{"compound": "the gas-phase dissociative electron attachment e⁻ + YCl2(NCO) → YCl(NCO) + Cl⁻", "method": "ωB97M-V//ωB97X-D3(BJ)", "remark": "not checked against measurements", "E_th (thermochemical, 0 K) [eV]": 1.77}
{"compound": "dissociative ionization of gaseous ReH by electron impact to form Re⁺ + H + 2 e⁻", "method": "ωB97M-V//ωB97X-D3(BJ)", "remark": "not checked against measurements", "E_th (thermochemical, 0 K) [eV]": 10.06}